Calculated properties

| formula | symmetry | case | method | remark | lowest zone-centre optic mode frequency (negative when imaginary) [cm-1] |
|---|---|---|---|---|---|
| fluorite MgF2 | Fm-3m | - | PET-OMAD-S (machine-learned potential) | - | 255.8 |
| ordered CuGaS₀.₅Se₁.₅ | No. 156 | - | PBE+D3(BJ) | - | -32.31 |
| MoSiC₂ | No. 186 | biaxially strained by +2% in the (0001) plane | DFT (PBE) | - | 81.69 |
| rhombohedral bismuth(III) selenide | No. 166 | - | r²SCAN+rVV10 | - | 40.25 |
| In₂CO | No. 166 | - | DFT (PBEsol) | - | -69.11 |
| HfSnS2Se2 | P3m1 | - | optB88-vdW | - | 26.23 |
| ZnSnO3 | R3m | +2.4% biaxial strain in the (0001) plane | DFT (LDA) | - | 126.0 |
| YVO₃ | No. 221 | - | DFT (PBE) | not the ground state | -113.8 |
| SnHfO₄ | No. 65 | fixed SnGeO₄ cell | DFT (PBE) | - | -127.3 |
| bismuth chromite (BiCrO₃) | No. 155 | under uniaxial strain of -3% in the [0001] direction | PET-OMat-S (machine-learned potential) | - | 101.1 |
| SnAl₂HfO₆ | No. 146 | - | MACE-MPA-0 (machine-learned potential) | - | 102.6 |
| TaVN₂ | No. 187 | - | DFT (PBEsol) | - | 229.0 |